Compound; System; Theory; Remark; Result
bare Ru(0001); ordered monolayer of the alcohol C8H18O (R-OH → RO* + ½ H2, R = octyl), 5.29 molecules per nm², 1 per cell; BEEF-vdW on rev-vdW-DF2 geometries; not checked against measurements; "energy change per molecule on reaction of the gas with the uncoated surface (negative if energy is released) -0.81 eV; bare-surface work function Φ0 5.23 eV"
pristine Cu(100); ordered monolayer of the thiol C11H24OS (R-SH → RS* + ½ H2, R = 11-hydroxyundecyl), 3.94 molecules/nm², 1 per cell; rev-vdW-DF2; "not checked against measurements; without the metal adatoms that real thiolates bind"; "energy change per molecule on reaction of the gas with the uncoated surface (negative if energy is released) -2.40 eV; ΔE_rxn per unit area (vs uncoated surface + gas, negative if exothermic) -9.5 eV/nm²"
clean anatase TiO2(101) surface; ordered monolayer of the sulfonic acid C8H18O3S (R-SO3H → RSO3* + H*, R = octyl, H* on a surface anion), 3.45 molecules/nm², 2 per cell; r2SCAN+rVV10 on rev-vdW-DF2 geometries; not checked against measurements; energy change per molecule on reaction of the gas with the uncoated surface (negative if energy is released) -2.57 eV
pristine Mo(110); ordered monolayer of the phosphonic acid C12H27O3P (R-PO(OH)2 → RPO3* + H2, R = dodecyl), 3.58 molecules/nm², 1 per cell; r2SCAN+rVV10 on rev-vdW-DF2 geometries; not checked against measurements; "energy change per molecule on reaction of the gas with the uncoated surface (negative if energy is released) -4.47 eV; bare-surface work function Φ0 4.76 eV"
bare monoclinic HfO2(001); ordered monolayer of the sulfonic acid C4H10O3S (R-SO3H → RSO3* + H*, R = butyl, H* on a surface anion), 2.53 molecules per nm², 2 per cell; rev-vdW-DF2; "not checked against measurements; includes a rearrangement of the surface"; "energy change per molecule on reaction of the gas with the uncoated surface (negative if energy is released) -3.25 eV; ΔE_rxn per unit area (vs uncoated surface + gas, negative if exothermic) -8.2 eV/nm²"
pristine α-Al2O3(0001); ordered monolayer of the sulfonic acid C12H26O3S (R-SO3H → RSO3* + H*, R = dodecyl, H* on a surface anion), 3.41 molecules/nm², 2 per cell; optB88-vdW on rev-vdW-DF2 geometries; not checked against measurements; energy change per molecule on reaction of the gas with the uncoated surface (negative if energy is released) -4.39 eV
pristine W(110); ordered monolayer of the carboxylic acid C13H10O2 (R-COOH → RCOO* + ½ H2, R = biphenyl-4-yl), 3.54 molecules/nm², 1 per cell; r2SCAN+rVV10 on rev-vdW-DF2 geometries; "not checked against measurements; a carboxylate has bent over, and binds through its carbon too"; energy change per molecule on reaction of the gas with the uncoated surface (negative if energy is released) -2.94 eV